crystal & space group & case & theory & computed smallest direct gap [eV] \\
\hline
BeZn4SeTe4 & Imm2 & - & DD-RSH-CAM & 2.672 \\
ordered Hg$_{0.75}$Zn$_{0.25}$Te & Pm & -3.6% uniaxial strain along [100] & PBE0-1/3 & 1.668 \\